Computed values

Compound; Symmetry; Case; Theory; Remark; Result
WSi2; I4/mmm; free-standing 1.26 nm diameter [110] nanowire, 42 atoms per repeat, as W14Si28, 300 K, current along the wire; r²SCAN; "not checked against measurements; magnetic here, unlike the bulk, perhaps spuriously; functionals differ widely on its moments; its moments gain little, and may vanish with more k-points; the k-mesh may miscount a channel"; "ballistic electrical conductance for a chemical potential shift of -0.2 eV 2.29 G₀; ballistic electrical conductance for a chemical potential shift of -0.1 eV 2.43 G₀; ballistic electrical conductance for a chemical potential shift of +0.1 eV 3.46 G₀; ballistic electrical conductance for a chemical potential shift of +0.2 eV 3.61 G₀"
TiSi; Pnma, #62; freestanding [001]-oriented nanowire, 0.82 nm in diameter,, periodic Ti₉Si₉ cell of 18 atoms, current parallel to the wire, at 300 K; r²SCAN; "not checked against measurements; magnetic here, unlike the bulk, perhaps spuriously; very sensitive to the Fermi level; a lower magnetic state may have been missed"; "ballistic electrical conductance for a chemical potential shift of -0.2 eV 2.52 G₀; ballistic electrical conductance for a chemical potential shift of -0.1 eV 1.85 G₀; ballistic electrical conductance for a chemical potential shift of +0.1 eV 2.01 G₀; ballistic electrical conductance for a chemical potential shift of +0.2 eV 2.79 G₀"
CoAl; Pm3̄m, #221; freestanding [111]-oriented nanowire, 0.64 nm in diameter,, periodic Al₇Co₇ cell of 14 atoms, current parallel to the wire, at 300 K; r²SCAN on rescaled PBEsol geometries; "not checked against measurements; very sensitive to the Fermi level"; "ballistic electrical conductance for a chemical potential shift of -0.2 eV 1.70 G₀; ballistic electrical conductance for a chemical potential shift of -0.1 eV 1.29 G₀; ballistic electrical conductance for a chemical potential shift of +0.1 eV 3.33 G₀; ballistic electrical conductance for a chemical potential shift of +0.2 eV 3.66 G₀"
CuAl₂; I4/mcm, #140; freestanding [001]-oriented nanowire, 1.91 nm in diameter,, periodic Al₆₄Cu₃₂ cell of 96 atoms, current parallel to the wire, at 300 K; r²SCAN; "not checked against measurements; the k-mesh may miscount a channel"; "conductance in the ballistic limit 23.0 G₀; specific ballistic conductance Gb/A 0.621 ×10¹⁵ S/m²; bulk-normalized ballistic conductance per area 0.557; CRTA conductivity divided by the bulk value at identical τ 0.351"
IrSi; Pnma, #62; freestanding [100]-oriented nanowire, 0.62 nm in diameter,, periodic Ir₆Si₆ cell of 12 atoms, current parallel to the wire, at 300 K; PBEsol on rescaled r²SCAN geometries; "not checked against measurements; functionals differ widely on its moments"; "conductance in the ballistic limit 3.24 G₀; specific ballistic conductance Gb/A 0.824 ×10¹⁵ S/m²; bulk-normalized ballistic conductance per area 4.12; CRTA conductivity divided by the bulk value at identical τ 6.16; G↑/(G↑ + G↓) in the ballistic limit (↑ = majority spin) 49 %"
Cu; Fm3̄m, #225; freestanding [110]-oriented nanowire, 1.15 nm in diameter,, temperature 300 K, axial current flow, 23 atoms in the 1D unit cell; RPBE on rescaled r²SCAN geometries; not checked against measurements; "ballistic electrical conductance for a chemical potential shift of -0.2 eV 16.5 G₀; ballistic electrical conductance for a chemical potential shift of -0.1 eV 15.2 G₀; ballistic electrical conductance for a chemical potential shift of +0.1 eV 15.8 G₀; ballistic electrical conductance for a chemical potential shift of +0.2 eV 15.4 G₀"
NbAs; I4₁md, #109; freestanding [110]-oriented nanowire, 1.29 nm in diameter,, periodic Nb₁₈As₁₈ cell of 36 atoms, current parallel to the wire, at 300 K; r²SCAN; "not checked against measurements; partly reconstructed from the ideal cut; the k-mesh may miscount a channel"; "conductance in the ballistic limit 5.02 G₀; specific ballistic conductance Gb/A 0.299 ×10¹⁵ S/m²; bulk-normalized ballistic conductance per area 5.32; CRTA conductivity divided by the bulk value at identical τ 3.02"
Au; Fm3̄m, #225; freestanding [111]-oriented nanowire, 0.77 nm in diameter,, temperature 300 K, axial current flow, 19 atoms in the 1D unit cell; RPBE on rescaled r²SCAN geometries; "not checked against measurements; partly reconstructed from the ideal cut"; "ballistic electrical conductance for a chemical potential shift of -0.2 eV 3.05 G₀; ballistic electrical conductance for a chemical potential shift of -0.1 eV 3.16 G₀; ballistic electrical conductance for a chemical potential shift of +0.1 eV 4.17 G₀; ballistic electrical conductance for a chemical potential shift of +0.2 eV 5.62 G₀"
CoSi₂; Fm3̄m, #225; freestanding [100]-oriented nanowire, 1.2 nm in diameter,, periodic Co₁₆Si₃₂ cell of 48 atoms, current parallel to the wire, at 300 K; r²SCAN; "not checked against measurements; magnetic here, unlike the bulk, perhaps spuriously; functionals differ widely on its moments; its moments gain little, and may vanish with more k-points"; "ballistic electrical conductance for a chemical potential shift of -0.2 eV 4.43 G₀; ballistic electrical conductance for a chemical potential shift of -0.1 eV 4.26 G₀; ballistic electrical conductance for a chemical potential shift of +0.1 eV 3.92 G₀; ballistic electrical conductance for a chemical potential shift of +0.2 eV 4.12 G₀"
PtSi; Pnma, #62; freestanding [001]-oriented nanowire, 0.76 nm in diameter,, periodic Pt₉Si₉ cell of 18 atoms, current parallel to the wire, at 300 K; RPBE on rescaled r²SCAN geometries; "not checked against measurements; partly reconstructed from the ideal cut"; "ballistic electrical conductance for a chemical potential shift of -0.2 eV 1.82 G₀; ballistic electrical conductance for a chemical potential shift of -0.1 eV 1.88 G₀; ballistic electrical conductance for a chemical potential shift of +0.1 eV 2.77 G₀; ballistic electrical conductance for a chemical potential shift of +0.2 eV 1.91 G₀"
RuAl; Pm3̄m, #221; freestanding [111]-oriented nanowire, 1.56 nm in diameter,, periodic Al₃₇Ru₃₇ cell of 74 atoms, current parallel to the wire, at 300 K; PBEsol on rescaled r²SCAN geometries; "not checked against measurements; functionals differ widely on its moments; the k-mesh may miscount a channel"; "conductance in the ballistic limit 12.1 G₀; specific ballistic conductance Gb/A 0.494 ×10¹⁵ S/m²; bulk-normalized ballistic conductance per area 0.355; CRTA conductivity divided by the bulk value at identical τ 0.127"
Ir; Fm3̄m, #225; freestanding [100]-oriented nanowire, 1 nm in diameter,, temperature 300 K, axial current flow, 21 atoms in the 1D unit cell; PBEsol + non-self-consistent spin-orbit coupling on rescaled r²SCAN geometries; not checked against measurements; "ballistic electrical conductance for a chemical potential shift of -0.2 eV 9.16 G₀; ballistic electrical conductance for a chemical potential shift of -0.1 eV 8.34 G₀; ballistic electrical conductance for a chemical potential shift of +0.1 eV 6.22 G₀; ballistic electrical conductance for a chemical potential shift of +0.2 eV 6.43 G₀"
VSi2; P6222; free-standing 0.46 nm diameter [2-1-10] nanowire, 6 atoms per repeat, as V2Si4, 300 K, current along the wire; RPBE on rescaled r²SCAN geometries; "not checked against measurements; its moments gain little, and may vanish with more k-points"; "ballistic electrical conductance for a chemical potential shift of -0.2 eV 0.919 G₀; ballistic electrical conductance for a chemical potential shift of -0.1 eV 0.192 G₀; ballistic electrical conductance for a chemical potential shift of +0.1 eV 0.192 G₀; ballistic electrical conductance for a chemical potential shift of +0.2 eV 1.13 G₀"
Mo₂N; I4₁/amd, #141; freestanding [110]-oriented nanowire, 0.55 nm in diameter,, periodic Mo₈N₄ cell of 12 atoms, current parallel to the wire, at 300 K; PBEsol + non-self-consistent spin-orbit coupling on rescaled r²SCAN geometries; "not checked against measurements; partly reconstructed from the ideal cut; functionals differ widely on its moments; its moments gain little, and may vanish with more k-points; gapped, so only thermal carriers conduct and the value is very unsure"; "conductance in the ballistic limit 0.422 G₀; specific ballistic conductance Gb/A 0.139 ×10¹⁵ S/m²; bulk-normalized ballistic conductance per area 0.151; CRTA conductivity divided by the bulk value at identical τ 0.0376"
RhSi; P2₁3, #198; freestanding [111]-oriented nanowire, 0.64 nm in diameter,, periodic Rh₁₀Si₁₀ cell of 20 atoms, current parallel to the wire, at 300 K; RPBE on rescaled r²SCAN geometries; not checked against measurements; "ballistic electrical conductance for a chemical potential shift of -0.2 eV 3.19 G₀; ballistic electrical conductance for a chemical potential shift of -0.1 eV 1.74 G₀; ballistic electrical conductance for a chemical potential shift of +0.1 eV 1.16 G₀; ballistic electrical conductance for a chemical potential shift of +0.2 eV 0.684 G₀"
Nb; Im-3m; free-standing 1.24 nm diameter [111] nanowire, 19 atoms per repeat, 300 K, current along the wire; PBEsol on rescaled r²SCAN geometries; "not checked against measurements; functionals differ widely on its moments"; "conductance in the ballistic limit 14.8 G₀; specific ballistic conductance Gb/A 0.972 ×10¹⁵ S/m²; bulk-normalized ballistic conductance per area 0.507; CRTA conductivity divided by the bulk value at identical τ 0.317"
RhAl; Pm3̄m, #221; freestanding [110]-oriented nanowire, 0.49 nm in diameter,, periodic Al₃Rh₃ cell of 6 atoms, current parallel to the wire, at 300 K; PBEsol + non-self-consistent spin-orbit coupling on rescaled r²SCAN geometries; not checked against measurements; "ballistic electrical conductance for a chemical potential shift of -0.2 eV 2.90 G₀; ballistic electrical conductance for a chemical potential shift of -0.1 eV 1.58 G₀; ballistic electrical conductance for a chemical potential shift of +0.1 eV 1.08 G₀; ballistic electrical conductance for a chemical potential shift of +0.2 eV 2.56 G₀"
MoSi2; I4/mmm; free-standing 0.63 nm diameter [001] nanowire, 18 atoms per repeat, as Mo6Si12, 300 K, current along the wire; PBEsol on rescaled r²SCAN geometries; not checked against measurements; "conductance in the ballistic limit 4.56 G₀; specific ballistic conductance Gb/A 1.15 ×10¹⁵ S/m²; bulk-normalized ballistic conductance per area 8.20; CRTA conductivity divided by the bulk value at identical τ 5.73"
NbP; I41md; free-standing 0.93 nm diameter [110] nanowire, 20 atoms per repeat, as Nb10P10, 300 K, current along the wire; RPBE on rescaled r²SCAN geometries; "not checked against measurements; partly reconstructed from the ideal cut; functionals differ widely on its moments; the k-mesh may miscount a channel"; "conductance in the ballistic limit 4.85 G₀; specific ballistic conductance Gb/A 0.548 ×10¹⁵ S/m²; bulk-normalized ballistic conductance per area 8.01; CRTA conductivity divided by the bulk value at identical τ 4.17"
IrAl; Pm3̄m, #221; freestanding [111]-oriented nanowire, 0.57 nm in diameter,, periodic Al₅Ir₅ cell of 10 atoms, current parallel to the wire, at 300 K; PBEsol on rescaled r²SCAN geometries; not checked against measurements; "ballistic electrical conductance for a chemical potential shift of -0.2 eV 0.949 G₀; ballistic electrical conductance for a chemical potential shift of -0.1 eV 1.51 G₀; ballistic electrical conductance for a chemical potential shift of +0.1 eV 2.71 G₀; ballistic electrical conductance for a chemical potential shift of +0.2 eV 2.93 G₀"
W; Im-3m; free-standing 0.62 nm diameter [100] nanowire, 6 atoms per repeat, 300 K, current along the wire; PBEsol + non-self-consistent spin-orbit coupling on rescaled r²SCAN geometries; "not checked against measurements; very sensitive to the Fermi level"; "ballistic electrical conductance for a chemical potential shift of -0.2 eV 6.48 G₀; ballistic electrical conductance for a chemical potential shift of -0.1 eV 6.46 G₀; ballistic electrical conductance for a chemical potential shift of +0.1 eV 1.36 G₀; ballistic electrical conductance for a chemical potential shift of +0.2 eV 2.84 G₀"
TaAs; I4₁md, #109; freestanding [100]-oriented nanowire, 1.64 nm in diameter,, periodic Ta₂₁As₂₁ cell of 42 atoms, current parallel to the wire, at 300 K; RPBE on rescaled r²SCAN geometries; "not checked against measurements; partly reconstructed from the ideal cut; functionals differ widely on its moments; its moments gain little, and may vanish with more k-points; the k-mesh may miscount a channel"; "conductance in the ballistic limit 4.61 G₀; specific ballistic conductance Gb/A 0.165 ×10¹⁵ S/m²; bulk-normalized ballistic conductance per area 4.08; CRTA conductivity divided by the bulk value at identical τ 1.26; G↑/(G↑ + G↓) in the ballistic limit (↑ = majority spin) 50 %"
MoP; P6̄m2, #187; freestanding [0001]-oriented nanowire, 0.96 nm in diameter,, periodic Mo₈P₈ cell of 16 atoms, current parallel to the wire, at 300 K; PBEsol on rescaled r²SCAN geometries; "not checked against measurements; functionals differ widely on its moments"; "ballistic electrical conductance for a chemical potential shift of -0.2 eV 6.95 G₀; ballistic electrical conductance for a chemical potential shift of -0.1 eV 5.55 G₀; ballistic electrical conductance for a chemical potential shift of +0.1 eV 4.25 G₀; ballistic electrical conductance for a chemical potential shift of +0.2 eV 5.91 G₀"
Co; Fm3̄m, #225; freestanding [111]-oriented nanowire, 0.56 nm in diameter,, temperature 300 K, axial current flow, 14 atoms in the 1D unit cell; RPBE on rescaled PBEsol geometries; "not checked against measurements; a lower magnetic state may have been missed; very sensitive to the Fermi level"; "conductance in the ballistic limit 2.22 G₀; specific ballistic conductance Gb/A 0.676 ×10¹⁵ S/m²; bulk-normalized ballistic conductance per area 0.434; CRTA conductivity divided by the bulk value at identical τ 0.383; G↑/(G↑ + G↓) in the ballistic limit (↑ = majority spin) 53 %"
TaN; P-6m2; free-standing 1.07 nm diameter [0001] nanowire, 24 atoms per repeat, as Ta12N12, 300 K, current along the wire; r²SCAN; "not checked against measurements; magnetic here, unlike the bulk, perhaps spuriously; functionals differ widely on its moments"; "ballistic electrical conductance for a chemical potential shift of -0.2 eV 5.86 G₀; ballistic electrical conductance for a chemical potential shift of -0.1 eV 5.42 G₀; ballistic electrical conductance for a chemical potential shift of +0.1 eV 5.72 G₀; ballistic electrical conductance for a chemical potential shift of +0.2 eV 6.82 G₀"
CoSi; P2₁3, #198; freestanding [111]-oriented nanowire, 0.75 nm in diameter,, periodic Co₁₆Si₁₆ cell of 32 atoms, current parallel to the wire, at 300 K; r²SCAN; "not checked against measurements; partly reconstructed from the ideal cut; a lower magnetic state may have been missed; magnetic here, unlike the bulk, perhaps spuriously; gapped, so only thermal carriers conduct and the value is very unsure"; "conductance in the ballistic limit 0.237 G₀; specific ballistic conductance Gb/A 0.0414 ×10¹⁵ S/m²; bulk-normalized ballistic conductance per area 0.614; CRTA conductivity divided by the bulk value at identical τ 0.512; G↑/(G↑ + G↓) in the ballistic limit (↑ = majority spin) 91 %"
Al; Fm3̄m, #225; freestanding [111]-oriented nanowire, 0.59 nm in diameter,, temperature 300 K, axial current flow, 12 atoms in the 1D unit cell; RPBE on rescaled r²SCAN geometries; "not checked against measurements; partly reconstructed from the ideal cut; gapped, so only thermal carriers conduct and the value is very unsure"; "conductance in the ballistic limit 0.0081 G₀; specific ballistic conductance Gb/A 0.0022 ×10¹⁵ S/m²; bulk-normalized ballistic conductance per area 0.0015; CRTA conductivity divided by the bulk value at identical τ 0.0002"
TiN; Fm3̄m, #225; freestanding [110]-oriented nanowire, 1.21 nm in diameter,, periodic Ti₁₈N₁₈ cell of 36 atoms, current parallel to the wire, at 300 K; PBEsol on rescaled r²SCAN geometries; not checked against measurements; "ballistic electrical conductance for a chemical potential shift of -0.2 eV 5.88 G₀; ballistic electrical conductance for a chemical potential shift of -0.1 eV 4.52 G₀; ballistic electrical conductance for a chemical potential shift of +0.1 eV 6.42 G₀; ballistic electrical conductance for a chemical potential shift of +0.2 eV 6.43 G₀"
RuSi; Pm3̄m, #221; freestanding [100]-oriented nanowire, 0.57 nm in diameter,, periodic Ru₃Si₃ cell of 6 atoms, current parallel to the wire, at 300 K; RPBE on rescaled r²SCAN geometries; not checked against measurements; "conductance in the ballistic limit 2.40 G₀; specific ballistic conductance Gb/A 0.712 ×10¹⁵ S/m²; bulk-normalized ballistic conductance per area 1.60; CRTA conductivity divided by the bulk value at identical τ 0.707"
Os; P6₃/mmc, #194; freestanding [21̄1̄0]-oriented nanowire, 0.44 nm in diameter,, temperature 300 K, axial current flow, 3 atoms in the 1D unit cell; r²SCAN; "not checked against measurements; magnetic here, unlike the bulk, perhaps spuriously; another spin state competes"; "conductance in the ballistic limit 1.62 G₀; specific ballistic conductance Gb/A 0.818 ×10¹⁵ S/m²; bulk-normalized ballistic conductance per area 0.697; CRTA conductivity divided by the bulk value at identical τ 0.435; G↑/(G↑ + G↓) in the ballistic limit (↑ = majority spin) 54 %"
PtAl; P2₁3, #198; freestanding [110]-oriented nanowire, 0.46 nm in diameter,, periodic Al₄Pt₄ cell of 8 atoms, current parallel to the wire, at 300 K; r²SCAN; "not checked against measurements; partly reconstructed from the ideal cut; gapped, so only thermal carriers conduct and the value is very unsure"; "conductance in the ballistic limit 0.0071 G₀; specific ballistic conductance Gb/A 0.0033 ×10¹⁵ S/m²; bulk-normalized ballistic conductance per area 0.0167; CRTA conductivity divided by the bulk value at identical τ 0.0083"
Ag; Fm3̄m, #225; freestanding [110]-oriented nanowire, 1.32 nm in diameter,, temperature 300 K, axial current flow, 23 atoms in the 1D unit cell; RPBE on rescaled r²SCAN geometries; not checked against measurements; "conductance in the ballistic limit 16.7 G₀; specific ballistic conductance Gb/A 0.899 ×10¹⁵ S/m²; bulk-normalized ballistic conductance per area 1.04; CRTA conductivity divided by the bulk value at identical τ 0.964"